First-principles data

Task: estimate the HSE06-D3(BJ)//r2SCAN+rVV10 result for the reaction O-H* + Hf(OMe)4 → O-Hf(OMe)3* + MeOH (first ligand exchange) on α-cristobalite SiO2(101) with 4.9 single silanols per nm² (1.63 nm² cell) (remark: not checked against measurements).
Answer: adsorption energy before reaction (negative if bound) -1.39 eV, energy of the separated products relative to the separated reactants -1.20 eV, E_rxn with the gaseous product still adsorbed, relative to the separated reactants -1.97 eV and E_des of the gaseous product 0.78 eV

Task: estimate the HSE06-D3(BJ)//r2SCAN+rVV10 result for the etch step (*Ge)2Si(OH)2 + H2O(g) → (*Ge)Si(OH)3 + *GeH (H2O breaking the Si-Ge back bond; once the site has reacted with 1 H2O) on H-terminated Si0.5Ge0.5(100)-(2×1) with one H per dimer atom (Si site with initial bond lengths Si-O 1.64, 1.65 Å and Si-Ge 2.38, 2.39 Å, breaking the 2.38 Å bond, 1.22 nm² cell) (remark: not checked against measurements; one random arrangement of the alloy).
Answer: reactant adsorption energy (negative if bound) -0.47 eV and ΔE_rxn from isolated reactants to product -0.61 eV

Task: estimate the RPBE//r2SCAN+rVV10 result for the etch step (*Ge)2(*GeH)GeH + H2(g) → (*Ge)2GeH2 + *GeH2 (H2 breaking the Ge-Ge dimer bond) on hydrogen-passivated Ge(100)-2×1 surface with one hydrogen atom on each dimer atom (1.28 nm² surface cell) (remark: not checked against measurements).
Answer: reactant adsorption energy (negative if bound) 0.00 eV and ΔE_rxn from isolated reactants to product 0.27 eV

Task: estimate the RPBE//r2SCAN+rVV10 result for the etch step (*Si)2(*SiBr)SiBr + HCl(g) → (*Si)2SiBrCl + *SiHBr (HCl breaking the Si-Si dimer bond) on Si(100)-(2×1), with one Br on each dimer atom (1.18 nm² cell) (remark: not checked against measurements).
Answer: reactant adsorption energy (negative if bound) 0.03 eV and ΔE_rxn from isolated reactants to product 1.39 eV

Q: What does r2SCAN+rVV10 give for the reaction NH2* + aniline → NHPh* + NH3 (surface group's replacement) on amorphous Si3N4 with 4.3 NH2 and 4.3 NH per nm² (1.16 nm² cell) (remark: not checked against measurements; one patch of a glass that a learned potential made)?
A: The reactant adsorption energy (negative if bound) is -0.91 eV and the reaction energy from separated reactants to separated products at the most favorable site found is -0.42 eV.

Q: What does RPBE//r2SCAN+rVV10 give for the reaction O-H* + SiPh(OMe)3 → O-SiPh(OMe)2* + MeOH (first ligand exchange) on hydroxylated α-Al2O3(0001) with 15.3 bridging OH/nm² (1.37 nm² surface cell) (remark: not checked against measurements)?
A: The adsorption energy before reaction (negative if bound) is 0.45 eV, the energy of the separated products relative to the separated reactants is 0.74 eV, the reaction energy at the most stable site found, from separated reactants to separated products is 0.61 eV, the E_rxn with the gaseous product still adsorbed, relative to the separated reactants is 0.56 eV and the E_des of the gaseous product is 0.17 eV.

Q: What does HSE06-D3(BJ)//r2SCAN+rVV10 give for the reaction N-H* + AlMe2Cl → N-AlMeCl* + CH4 (first ligand exchange) on AlN(10-10), with one NH2 on each top Al and one H on each top N (0.93 nm² cell) (remark: not checked against measurements)?
A: The adsorption energy before reaction (negative if bound) is -1.93 eV, the energy of the separated products relative to the separated reactants is -2.73 eV, the reaction energy at the most stable site found, from separated reactants to separated products is -3.02 eV, the E_rxn with the gaseous product still adsorbed, relative to the separated reactants is -2.86 eV and the E_des of the gaseous product is 0.13 eV.

Q: What does r2SCAN+rVV10 give for the reaction BH3(g) → BH2* + H* (dissociative adsorption; BH2 goes to the C atom and H to the Si atom) at two bonded surface atoms (bare Si and bare C) on 4H-SiC(11-20), otherwise H-terminated (1.07 nm² surface cell) (remark: not checked against measurements; the adsorbed state is at another site)?
A: The adsorption energy before reaction (negative if bound) is -0.96 eV.

Task: estimate the RPBE//r2SCAN+rVV10 result for the reaction SiMe3(NMe2) → SiMe3* + NMe2* (dissociative adsorption) on bare Rh(111) (0.99 nm² cell) (remark: not checked against measurements; its electronic state is in doubt; r2SCAN+rVV10's magnetism here may be an artefact).
Answer: adsorption energy before reaction (negative if bound) 0.63 eV and energy of reaction, from isolated reactants to product 0.46 eV

Q: What does r2SCAN+rVV10 give for the reaction SiH2Cl2(g) → SiH2Cl* + Cl* (dissociative adsorption; SiH2Cl goes to the P atom and Cl to the Si atom) at the two atoms of one dimer (bare Si and bare P) on otherwise H-covered Si(001)-2×1 (2.36 nm² cell) (remark: not checked against measurements)?
A: The adsorption energy before reaction (negative if bound) is -0.34 eV and the energy of reaction, from isolated reactants to product is -0.70 eV.

Q: What does HSE06-D3(BJ)//r2SCAN+rVV10 give for the ligand transfer O* + COF2 → O-COF* + F*, which hands F to a top Hf atom (originally bonded to 6 O) on pristine monoclinic HfO2(-111) (1.31 nm² surface cell) (remark: not checked against measurements)?
A: The adsorption energy before reaction (negative if bound) is -0.70 eV and the reaction energy referenced to the separated reactants is -3.00 eV.

Task: estimate the RPBE//r2SCAN+rVV10 result for the reaction H2 → H* + H* (dissociative adsorption) on bare TiN(100) (1.16 nm² cell) (remark: not checked against measurements; its electronic state is in doubt).
Answer: adsorption energy before reaction (negative if bound) 0.08 eV

Q: What does ωB97M-V//r2SCAN+rVV10 give for the etch step *Ti + *OH + HF(g) → *Ti-F + H2O(g) (HF turning OH into H2O; once the site has reacted with 1 HF) on pristine (101) facet of anatase TiO2 (1.16 nm² surface cell) (remark: not checked against measurements)?
A: The adsorption energy before reaction (negative if bound) is -0.75 eV, the ΔE (separated reactants → separated products) is -0.10 eV and the energy change from the separated reactants to the products as adsorbed, desorption not included is -0.92 eV.